First-principles data

MS2 gives Mg₂HgSTe₂ (Imm2, orthorhombic) an energy of formation of -0.7 eV per atom. DFT-r2SCAN predicts that ZrNiP (P6₃/mmc, hexagonal) has an energy of formation of -1.3 eV per atom. PBEsol+D3(BJ) predicts that NaLi₂AsBr₆ (R3̄, rhombohedral) has an energy of formation of -1.4 eV per atom. DFT-r2SCAN predicts that TaVAl (Imma, orthorhombic) has an energy of formation of -0.3 eV per atom. DFT-PBEsol gives TaNb₂IrNi₂ (I4/mmm, tetragonal) an energy of formation of -0.3 eV per atom. DFT-HSE06 gives BAl₄AsSb₄ (R3m, rhombohedral) an energy of formation of 0.0 eV per atom. DFT (LDA) gives AuInTe₂ (P1, triclinic) (remark: doubtful: it includes the strain energy of another functional's geometry) an energy of formation of -0.1 eV per atom. vdW-DF-C09 gives MgCaO₂ (Pmmn, orthorhombic) (remark: doubtful: it includes the strain energy of another functional's geometry) an energy of formation of -3.1 eV per atom.